DFT-r2SCAN gives a Zn atom (bonded to 4 O and 1 H; to 4 O without the defect; 2.19 Å from the defect) at interstitial H (charge -1; as H on metal; nearest metals In at 1.7 Å, Zn at 2.2 Å, Ga at 3.0 Å, In at 3.1 Å and In at 3.5 Å) in amorphous indium gallium zinc oxide with an atomic ratio of In:Ga:Zn = 10:1:1 (remark: not checked against measurements; a learned potential made the glass; usually not the lowest form at this charge; includes a lasting rearrangement of the glass; without the cell's charged background, about 0.2 eV higher per unit of positive charge; with the core hole its sign may differ) an initial-state Zn 1s binding-energy shift (relative to its element's mean in the defect-free film) of -0.25 eV and an initial-state Zn 1s binding-energy shift (relative to the same atom without the defect) of 0.18 eV.
PBEsol ΔSCF on r2SCAN geometries gives the complex formed by interstitial O and an Al atom occupying an Y lattice site in bixbyite Y2O3 (charge 0, on the Y site with 6 O at 2.25 to 2.33 Å, atom: O with 1 O at 1.49 Å, 1 Al at 1.92 Å and 2 Y at 2.46 to 2.61 Å, part of the defect) (remark: such values missed their lab check) a core-level O 1s binding-energy shift (relative to the perfect crystal) of 2.54 eV.
r2SCAN on HSE06 geometries gives Ca on Ga's site next to Mg on Ga's site in wurtzite GaN in P63mc (charge -1, spin 1/2, about Cs symmetry, nucleus: Ga with 4 N at 1.93 to 1.94 Å, 1.93 Å from the atom with the most spin, mean of 2 alike) a quadrupole coupling eQVzz/h of ⁶⁹Ga of 10.7 MHz and a net spin on the atom (in its Voronoi cell) of -0.008 electrons.
r2SCAN+rVV10//rev-vdW-DF2 predicts that the reaction HCOOH* → COOH* + H* on Rh(111) precovered with 1.3 acac per nm² (1.57 nm² cell, acac: acetylacetonate) (remark: the same calculation in rev-vdW-DF2 missed its lab check on clean surfaces' barriers; the slab's lower magnetic state isn't used; the clean surface's value is doubtful; the clean surface's cell may differ in width) has an energy of the transition state less that on the clean surface, both relative to the gas of -0.10 eV.
PBEsol on r2SCAN+rVV10 geometries gives a free-standing (110) film of 6 cation layers cut from rutile (P42/mnm) TiO2 (2×1 cell, bare, doped with 2 Al for Ti and 1 O vacancy per 38 Å² cell, dopants in the second cation layer) (remark: the same calculation in r2SCAN+rVV10 missed its lab check) a segregation energy from the film's middle (negative if favorable) of 0.034 eV per Al.
DFT-r2SCAN predicts that wurtzite GaN with Be on 16.7% of the cation sites and Ge on 16.7% of the cation sites (stress-free, one quasi-random Ga32Be8Ge8N48 cell, single domain) (remark: the same calculation in r2SCAN+rVV10 missed its lab check) has a piezoelectric constant d33 of 1.7 pm/V, a piezoelectric constant d31 of -0.9 pm/V, a piezoelectric constant d15 of -1.7 pm/V and a piezoelectric constant d33,f of a clamped film (along c) of 1.34 pm/V.
optB86b-vdW on r2SCAN geometries gives vacancy-assisted Ca migration in RuSi in Pm-3m, cubic (on the Ru sublattice, in a pair with one Ru vacancy) (remark: not checked against measurements; an upper bound; activation energies built on it missed their lab check) a migration barrier (in all three dimensions) of 3.32 eV and a top of the highest hop in which the guest moves (above the lowest guest-vacancy pair) of 1.82 eV.
DD-r2SCAN gives the complex formed by a B monovacancy and a Si atom occupying a B lattice site in zinc blende BAs (ground-state configuration in each charge state) (remark: the spin is unsure; not checked against measurements) a transition level above valence band (0/-1) of 0.78 eV, a pressure coefficient of the transition level's height above the valence band (0/-1) of -2 meV/GPa and a pressure coefficient of the transition level's depth below the conduction band (0/-1) of -4 meV/GPa.
DFT-r2SCAN gives the complex formed by a S atom occupying an O lattice site and a Li atom occupying a Ga lattice site in monoclinic Ga2O3 (charge +2, at a 6-fold site of Ga and a 4-fold site of O, C1 but nearly Cs symmetry, atom: the defect's S, with 2 O, 1 Li and 1 Ga as neighbours) an on-site force constant (stiffest axis, with all other atoms held) of 36.5 eV/Å², an on-site force constant (middle axis, with all other atoms held) of 34.0 eV/Å² and an on-site force constant (softest axis, with all other atoms held) of 13.8 eV/Å².
ωB97M-V/C-PCM//B3LYP-D4 gives the aqueous oxidation of the Si-Si bond of SiF3-SiH2BH3⁻ (a cluster model of boron-doped silicon) by peracetic acid (stepwise oxidation mechanism, 3 additional explicit waters, etchant concentration 1 mol/L) (remark: this method missed its lab check; the change with temperature is unreliable) a log10 of the Eyring rate per bond in s⁻¹ (80 °C, 1 mol/L of etchant) of -0.8.
optB88-vdW//rev-vdW-DF2 predicts that CO adsorbed on Si-terminated MnP-structured RhSi(011) (b < a < c) precovered with 15.2 Si nm⁻² (1.58 nm² surface supercell) (remark: the same calculation in rev-vdW-DF2 missed its lab check on clean surfaces; the surface itself rearranges) has an adsorption energy (negative if bound) of -0.87 eV and a change in adsorption energy from the clean surface (positive if weaker) of 0.36 eV.
r2SCAN+rVV10 gives the etch step (*CH2)(*O)2SiF + HF(g) + NH3(g) → (*O)2SiF2 + *CH3 + NH3(g) (HF breaking the Si-C back bond, with NH3 as the proton's relay; CH2 in place of one of the site's O neighbours) on α-cristobalite SiO2(101) with 4.9 single silanols per nm² (1.63 nm² cell) (remark: this method missed its lab check on barriers) an activation barrier (from the adsorbed state) of 2.18 eV, a transition-state energy (relative to the separated reactants) of 0.57 eV and a reverse barrier (from the adsorbed products) of 1.79 eV.
DFT-r2SCAN gives boron interstitial in amorphous Pd80Si20 (largest interstitial voids as initial sites, relaxed, arithmetic mean over sites) (remark: this method missed its lab check; a learned potential made the glass; single hops understate the barrier to diffusion) a barrier of the easiest single hop of 0.56 eV.
DFT-r2SCAN gives an O atom (bonded to 1 In and 3 Zn; to 1 Ga and 2 Zn without the defect; 2.66 Å from the defect) at an O vacancy holding two H (charge 0; as two H on metals; the missing O was bonded to 1 In and 3 Zn; nearest metals Zn at 1.8 Å, In at 1.9 Å, Zn at 2.0 Å, Zn at 3.2 Å and Zn at 3.2 Å) in reduced-density amorphous InGaZnO4 (ρ = 4.75 g cm⁻³) (remark: such values missed their lab check; a learned potential made the glass; includes a lasting rearrangement of the glass) a quadrupole coupling C_Q of ¹⁷O of 2.59 MHz and a field-gradient asymmetry η of 0.56.
r2SCAN on r2SCAN+rVV10 geometries predicts that the reaction Ge-Ge + H2 → Ge-H + H-Ge of one molecule with one Ge-Ge bond in amorphous-phase GeSe (lowest of all such bonds tested) (remark: the same calculation in r2SCAN+rVV10 missed its lab check on reaction energies; a learned potential made the glass) has a reaction energy (from the free gas and the empty glass, negative if favourable) of 0.30 eV.
DFT-r2SCAN predicts that an O atom (bonded to 3 In and 1 Ga; 3.87 Å from the defect) at interstitial H (charge -1; as H on metal; nearest metals In at 1.8 Å, In at 1.8 Å, Ga at 3.0 Å, Ga at 3.1 Å and In at 3.3 Å) in amorphous indium gallium oxide with an atomic In:Ga ratio of 2:1 (remark: such values missed their lab check; a learned potential made the glass; usually not the lowest form at this charge) has a quadrupole coupling C_Q of ¹⁷O of -1.51 MHz and a field-gradient asymmetry η of 0.71.
RPBE on r2SCAN geometries gives a Na atom occupying a Mo lattice site in MoP in P-6m2, hexagonal (element-rich limits at μ_i = μ_i(pure element) or where a vacancy formation energy reaches zero, other compounds neglected) (remark: not checked against measurements) a solution energy (Mo-rich, Na from bulk Na) of 2.63 eV and a solution energy (P-rich, Na from bulk Na) of 1.38 eV.
r2SCAN with HSE06 band edges predicts that Ar at an interstitial site in cubic Sc2O3 (remark: the carriers may be the host's own; a lower state may be missing; the guest may have taken a host atom's site; a further charge may be stable) has a highest stable charge of 2 e.
DFT-PBEsol predicts that wurtzite-type GaN with magnesium substituted on 16.7% and hafnium on 16.7% of the cation sites ((0001) film, 0% biaxial strain, one Ga32Mg8Hf8N48 SQS, lowest-barrier unconstrained switching path found, 48 f.u.) (remark: not checked against measurements) has a switching barrier of 83.3 meV per formula unit.
rev-vdW-DF2//r2SCAN+rVV10 predicts that the reaction N(surface) + O2(g) → 2 O(surface) + 1/2 N2(g) on ZrN(100), bare before modification, with each of 1.2 N per nm² replaced by 2 O (surface unit cell of 0.84 nm²) (remark: not checked against measurements) has a mean reaction energy (from zero up to this coverage) of -5.65 eV.
r2SCAN with half a core hole gives an O atom (of a hydroxyl; neighbours Zn at 2.01 Å (which has 4 O), Ga at 2.19 Å (5 O), In at 2.21 Å (6 O); H at 0.980 Å; 0.98 Å from the defect) at interstitial H (charge +1; as a hydroxyl; nearest metals Zn at 2.3 Å, In at 2.3 Å, Zn at 2.4 Å, Ga at 2.7 Å and Zn at 3.0 Å) in amorphous indium gallium zinc oxide with an atomic ratio of In:Ga:Zn = 2:1:3 (remark: such values missed their lab check; a learned potential made the glass) a shift of the onset of the O K-edge absorption (relative to the same atom without the defect) of 1.82 eV and a shift of the centroid of the O K-edge absorption (relative to the same atom without the defect) of 1.48 eV.
DFT-r2SCAN gives an In atom (bonded to 5 O; 3.59 Å from the defect) at interstitial H (charge -1; as a hydroxyl; nearest metals Ga at 2.3 Å, In at 2.3 Å, In at 2.6 Å, In at 2.9 Å and Ga at 2.9 Å) in amorphous indium gallium zinc oxide with an atomic ratio of In:Ga:Zn = 3:2:1 (remark: such values missed their lab check, which had only other elements; a learned potential made the glass; it may ionize in a larger cell; metals trap two of the electrons, and in HSE06 such forms are almost never as stable as charge +1) a quadrupole coupling C_Q of ¹¹⁵In of 158 MHz and a field-gradient asymmetry η of 0.43.
BEEF-vdW on rev-vdW-DF2 geometries predicts that an ordered monolayer of the phosphonic acid C18H39O3P (R-PO(OH)2 → RPO3H* + ½ H2, R = octadecyl) on pristine Ni(111) (3.85 molecules/nm², 1 per cell) (remark: not checked against measurements; uncertain by about 0.2 μB) has a change in the ferromagnetic slab's spin moment on coating of 0.2 μB per molecule.
harmonic transition-state theory on r2SCAN+rVV10//rev-vdW-DF2 predicts that the reaction AlCl* → Al* + Cl* on Al/Rh-terminated RhAl(110) precovered with 4.9 AlCl per nm² (1.01 nm² surface supercell) (remark: the same calculation in rev-vdW-DF2 missed its lab check on clean surfaces' barriers; an adsorbed state may be short-lived; the barrier may be too high, as the path starts above the reactants' lowest state) has a log10 of the backward rate constant in s⁻¹ (300 °C, per site at unit coverages) of 8.0.
LAK on r2SCAN geometries gives InAlP2 (P-4m2) with Mg on 12.5% of the Al sites (1.4×10²¹ cm⁻³) (ordered alloy, periodic array of neutral dopants, at the undoped r2SCAN lattice, no spin-orbit coupling) (remark: the same calculation in HSE06 missed its lab check) an optical effective mass along c (undoped host with as many holes in rigid bands) of 0.758 m_e and an optical effective mass perpendicular to c (undoped host with as many holes in rigid bands) of 0.720 m_e.
DFT-HSE06 gives a K atom occupying a Zn lattice site in Zn3MgSe4 in P-43m, cubic (chemically ordered alloy) (remark: this charge state isn't settled) a distance from the K atom to its nearest neighbour, Se (charge -1) of 2.92 Å and a displacement of the K atom from the lattice site (charge -1) of 0.33 Å.
HSE06+D3(BJ) predicts that W on Hf's site near the interface of amorphous HfO2 on monolayer WSe2 (1.8 Å into the amorphous HfO2 from interface 1, at a site bonded to 5 O) (remark: one site in one model; includes a wider rearrangement of the stack; this method missed its lab check) has a transition level above valence band of amorphous HfO2 (+1/0) of 3.77 eV and a transition level below conduction band of amorphous HfO2 (+1/0) of 1.79 eV.
DFT-r2SCAN predicts that interstitial Pt in zinc-blende GaAs in F-43m (net spin 1 μB at charge +1 and 0 μB at charge 0) (remark: such energies were too low in their lab check) has a vertical emission energy if radiative (electron capture at charge +1) of 0.67 eV and a vertical photoionization energy (hole release from charge +1) of 0.28 eV.
r2SCAN+rVV10 with PBEsol's Born charges and ε∞ gives Ruddlesden-Popper Sr4Ti3O10 with 1 La for Sr and 1 Na for Sr in 2 formula units (lowest arrangement found, stress-free, space group P1, the ideal Ruddlesden-Popper cell's axes a ≤ b, single domain at 0 K and fixed strain) (remark: this method missed its lab check; the Ruddlesden-Popper cell can't hold tilts that may lower it; the cell is polar, so this may be a frozen ferroelectric's response) a permittivity between fields of ±1 MV/cm (along b) of 123, a polarization induced by 1 MV/cm (along b, in the stiffer sense) of 10.23 μC/cm² and an energy density stored at 1 MV/cm (along b, in the stiffer sense) of 4.66 J/cm³.
DFT-r2SCAN gives an O atom (bonded to 1 In, 1 Ga and 2 Zn; 3.82 Å from the defect) at an O vacancy holding one H (charge +1; as H on metal; the missing O was bonded to 2 Ga and 2 Zn; nearest metals Ga at 1.8 Å, Ga at 1.9 Å, Zn at 2.5 Å, Zn at 2.7 Å and Zn at 3.3 Å) in amorphous indium gallium zinc oxide with an atomic ratio of In:Ga:Zn = 1:1:4 (remark: such values missed their lab check; a learned potential made the glass; includes a lasting rearrangement of the glass) a quadrupole coupling C_Q of ¹⁷O of -3.59 MHz and a field-gradient asymmetry η of 0.20.
DFT-r2SCAN predicts that the complex formed by a Zn monovacancy and a S atom occupying an O lattice site in ZnO (charge -2, Cs symmetry, local vibrational mode: the 4th highest of 4 found about its light atoms, in a phonon gap) has a share of the mode's kinetic energy (on the defect's S) of 0.20, a share of the mode's kinetic energy (on a nearby Zn, the highest in share of 4 such) of 0.09, a share of the mode's kinetic energy (on a nearby Zn, the 2nd highest in share of 4 such) of 0.09, a share of the mode's kinetic energy (on a Zn 2.26 Å from the defect's S) of 0.08, a share of the mode's kinetic energy (on a nearby Zn, the 3rd highest in share of 4 such) of 0.08 and a share of the mode's kinetic energy (on a nearby O) of 0.07.
r2SCAN+rVV10 gives the band of the O-H stretch of hydrogen-bonded OH bonded to two Al (the lower in wavenumber of 2 such; one mode per cell) on amorphous Al2O3 with 7.2 OH/nm² (1.1 nm² supercell) (remark: such values missed their lab check in r2SCAN+rVV10; one small patch, and a learned potential made the glass) a harmonic wavenumber of 3428 cm-1 and a harmonic wavenumber with D in place of H of 2499 cm-1.